Simulation summary

- tetragonal MgCdSi$_{2}$P$_{4}$ in I$\bar{4}$, no. 82, +2.4% biaxial strain in the (001) plane, other dimensions held: HISS theoretical band gap 2.34 eV
- trigonal CaZn$_{2}$P$_{2}$ in P$\bar{3}$m1, no. 164: PBEsol on HSE06 bands with spin–orbit coupling electron mobility at 300 K (mean over directions) 136.1 cm²/(V s), electron mobility at 300 K (in the basal plane) 181.9 cm²/(V s), electron mobility at 300 K (along c) 44.35 cm²/(V s), hole mobility at 300 K (mean over directions) 191.6 cm²/(V s), hole mobility at 300 K (in the basal plane) 228.7 cm²/(V s), hole mobility at 300 K (along c) 117.2 cm²/(V s)
- rhombohedral RbAgF$_{2}$ in R$\bar{3}$m, no. 166: SevenNet-l3i5 (machine-learned potential) formation energy -1.88 eV per atom
- Nb5MoCN5 in #156: DFT (r2SCAN) density of states within about 0.4 eV of the Fermi level 0.244 states/eV per atom
- rhombohedral CdGaAsSe in R3m, no. 160: DFT (PBEsol) elastic constant C44 23.02 GPa, Poisson's ratio (Hill average) 0.306, longitudinal speed of sound in a polycrystal 4.150 km/s, transverse speed of sound in a polycrystal 2.194 km/s, elastic Debye temperature 249.3 K
- rhombohedral Pb$_{2}$MgSnTe$_{4}$ in R3m, no. 160: CHGNet 0.3.0 (machine-learned potential) volume 32.7 Å³ per atom
- cubic Mg$_{3}$ZrCu$_{4}$ in Im$\bar{3}$m, no. 229: DFT (PBEsol) Poisson's ratio (Hill average) 0.334, longitudinal speed of sound in a polycrystal 4.904 km/s, transverse speed of sound in a polycrystal 2.449 km/s, elastic Debye temperature 326.8 K
- tetragonal WO$_{3}$ (tungsten trioxide) in P$\bar{4}$2$_{1}$m, no. 113, -1.5% biaxial strain in the (001) plane: DFT (PBEsol) (remark: doubtful: the cell's symmetry or starting geometry may have kept it from a lower structure) lowest optical phonon at the zone centre (negative if imaginary) -153.7 cm⁻¹